{"compound": "Al2Cu", "system": "(101) film, about 8 Å thick, with Zn for the outermost Cu", "method": "PBE", "WF [eV]": 4.34}
{"compound": "CdO", "system": "(110) surface slab, ~14 Å thick, outermost Cd replaced by Cu", "method": "PBE+D2", "WF [eV]": 5.47}
{"compound": "SnSiTe", "system": "substitutional Ge impurity at the Si site (Ge(Si)) in a sheet, Ge doping level: 12.5%", "method": "PBEsol", "remark": "doubtful", "WF [eV]": 4.73}
{"compound": "FeCo2", "system": "(001) surface slab, t_film ≈ 8 Å, surface ∥ parent {0001}_hex, Ru replacing the outermost Fe", "method": "r2SCAN", "WF [eV]": 5.19}
{"compound": "2H-WSSe", "system": "two-dimensional crystal, number of layers: 4", "method": "rev-vdW-DF2", "remark": "doubtful", "WF [eV]": 5.91}
{"compound": "orthorhombic PtIrGeSi (1 0 0)", "space_group": "No. 31", "system": "7.2-Å-thick slab", "method": "PBEsol", "WF [eV]": 4.89}
{"compound": "trigonal Zr2TaC3 (10-10)", "space_group": "No. 164", "system": "11.2-Å-thick slab", "method": "PBEsol", "WF [eV]": 3.59}
{"compound": "Li2GaPTe", "system": "(110) film, about 10 Å thick (on the ordered crystal's own axes)", "method": "r2SCAN", "WF [eV]": 4.62}
{"compound": "Ta3Cu", "space_group": "Pm-3m", "system": "(111) surface, 7.0 Å film", "method": "r2SCAN", "WF [eV]": 4.67}
{"compound": "tetragonal W4BO (1 0 0)", "space_group": "No. 119", "system": "8.7-Å-thick slab", "method": "LDA", "WF [eV]": 4.86}
{"compound": "theta-TaN", "space_group": "P-6m2", "system": "(11-20) surface, 4.4 Å film", "method": "r2SCAN", "WF [eV]": 4.33, "lab value": "TaN (phase not stated): work function 4.3 eV (film, approximate, gate metal)"}
{"compound": "cubic ZrN (0 0 1)", "system": "15.9-Å-thick slab", "method": "WC", "WF [eV]": 2.17, "lab value": "ZrN (Fm-3m): work function 3.9 eV"}
{"compound": "tetragonal WSi2", "space_group": "I4/mmm", "system": "(110) surface, 9.1 Å film", "method": "LDA", "WF [eV]": 4.47, "lab value": "WSi2 (I4/mmm): work function 4.7 eV (approximate mid-value of reported values)"}
{"compound": "rock-salt YSb", "space_group": "Fm-3m", "system": "(001) surface, 12.2 Å film", "method": "revPBE", "WF [eV]": 3.79}
{"compound": "orthorhombic ZrPtGe2 (0 1 0)", "space_group": "No. 31", "system": "18.6-Å-thick slab", "method": "PBEsol", "WF [eV]": 3.80}
{"compound": "ZrTaS4", "system": "sheet", "method": "PW91", "WF [eV]": 5.22}